DFT results

When monoclinic (CH4)12(CSe2) (C2) is calculated with r²SCAN+rVV10, the mean atomic volume is 10 Å^3/atom.